With DFT-LDA, we obtain for PbSi3C2Ge2 (space group P3m1, trigonal) a V/N of 15.9 Å³ per atom.